Computed values

Q: What does r²SCAN+rVV10 give for YPd2Si2 in I4/mmm?
A: The N(E) within ~0.2 eV of EF is 0.456 states/eV per atom.

Task: estimate the AM05 result for the platinum palladium nickel germanide PtPd2NiGe4 in Pm (+1% biaxial strain in the (001) plane).
Answer: N(E) within ~0.2 eV of EF 0.310 states/eV per atom

Q: What does DFT-LDA give for the Li-In-Sn compound Li2InSn in Fm-3m (at 2 GPa) (remark: doubtful)?
A: The N(E) within ~0.2 eV of EF is 0.261 states/eV per atom and the avg. Fermi velocity vF is 11.67 10⁵ m/s.

Task: estimate the revTPSS result for L12 Ni3Ge (remark: doubtful).
Answer: N(E) within ~0.2 eV of EF 0.507 states/eV per atom

Q: What does DFT (PBEsol) give for GaBP2 in P-3m1?
A: The N(E) within ~0.2 eV of EF is 0.307 states/eV per atom.

Task: estimate the revPBE result for PdPt2Ni in Pmmm.
Answer: N(E) within ~0.2 eV of EF 1.516 states/eV per atom, avg. Fermi velocity vF 2.714 10⁵ m/s, spin polarization near the Fermi level -39.35 % and maximum atom-resolved spin moment 0.869 Bohr magnetons

Q: What does r2SCAN meta-GGA give for the yttrium titanium aluminum carbide Y3Ti3Al2C2 in P4mm?
A: The N(E) within ~0.2 eV of EF is 0.675 states/eV per atom.

Q: What does DFT (PBEsol) give for the yttrium silver antimonide YAgSb2 in P4/nmm?
A: The N(E) within ~0.2 eV of EF is 0.280 states/eV per atom.

Q: What does DFT (PBE) give for the cobalt copper silicide CoCuSi4 in R-3m (+3% biaxial strain in the (0001) plane)?
A: The N(E) within ~0.2 eV of EF is 0.305 states/eV per atom, the strain energy per atom is 18.50 meV atom⁻¹ and the mean in-plane stress (negative in compression) is 6.799 GPa.

Q: What does RPBE give for the Co-Al-Cu compound CoAlCu2 in P4mm (on the lattice of CoNiCu2)?
A: The N(E) within ~0.2 eV of EF is 0.742 states/eV per atom, the spin polarization near the Fermi level is -47.53 % and the maximum atom-resolved spin moment is 0.595 Bohr magnetons.

Task: estimate the DFT-LDA result for rock-salt TaC.
Answer: N(E) within ~0.2 eV of EF 0.317 states/eV per atom and avg. Fermi velocity vF 9.514 10⁵ m/s

Q: What does vdW-DF-cx give for NbReS2Se2 in R3m?
A: The N(E) within ~0.2 eV of EF is 0.664 states/eV per atom.

Q: What does AM05 give for cubic ZrN (at 7.5 GPa)?
A: The N(E) within ~0.2 eV of EF is 0.313 states/eV per atom and the avg. Fermi velocity vF is 10.77 10⁵ m/s.

Task: estimate the PBEsol+D3 result for Sn2PbSi in R3m (+2% uniaxial strain along [0001]).
Answer: N(E) within ~0.2 eV of EF 0.134 states/eV per atom

Q: What does rSCAN give for the indium sodium oxide InNaO in P4/mmm?
A: The N(E) within ~0.2 eV of EF is 0.203 states/eV per atom and the avg. Fermi velocity vF is 5.807 10⁵ m/s.

Q: What does r²SCAN+rVV10 give for the Cu-In compound Cu3In in P-3m1 (at 6 GPa) (remark: doubtful)?
A: The N(E) within ~0.2 eV of EF is 0.275 states/eV per atom.

Task: estimate the r2SCAN meta-GGA result for the magnesium iron oxide MgFeO2 in R-3m (+3% uniaxial strain along [1-100]).
Answer: N(E) within ~0.2 eV of EF 0.422 states/eV per atom, avg. Fermi velocity vF 1.991 10⁵ m/s, spin polarization near the Fermi level -100 % and maximum atom-resolved spin moment 3.644 Bohr magnetons

Q: What does DFT (PBEsol) give for B2 MgY?
A: The N(E) within ~0.2 eV of EF is 1.238 states/eV per atom, the avg. Fermi velocity vF is 2.919 10⁵ m/s, the intraband plasma frequency ωp (isotropic average) is 3.763 eV and the orientationally averaged ρλ figure of merit is 11.40 10⁻¹⁶ Ω m².

Q: What does LAK give for HfTa4C5 in Immm (-0.5% uniaxial strain along [001])?
A: The N(E) within ~0.2 eV of EF is 0.242 states/eV per atom.

Q: What does r2SCAN meta-GGA give for NbSn2S3Se3 in P3m1?
A: The N(E) within ~0.2 eV of EF is 0.245 states/eV per atom.

Q: What does PBE+SOC give for ZrCuSiAs in P4/nmm?
A: The N(E) within ~0.2 eV of EF is 0.186 states/eV per atom.

Task: estimate the WC result for the Ag-Mn-Sn compound Ag2MnSn in Fm-3m (on the lattice of Ni2MnSn).
Answer: N(E) within ~0.2 eV of EF 0.389 states/eV per atom, avg. Fermi velocity vF 6.334 10⁵ m/s, spin polarization near the Fermi level -36.02 % and maximum atom-resolved spin moment 3.529 Bohr magnetons

Task: estimate the DFT (PBE) result for the Au-Zn compound AuZn2 in I4/mmm (+1.5% uniaxial strain along [110]).
Answer: N(E) within ~0.2 eV of EF 0.264 states/eV per atom and avg. Fermi velocity vF 11.97 10⁵ m/s

Q: What does DFT (PBEsol) give for a 2D form of lead chromium tungsten telluride Pb2CrWTe6 (remark: doubtful)?
A: The N(E) within ~0.2 eV of EF is 0.458 states/eV per atom and the spin polarization near the Fermi level is 25.72 %.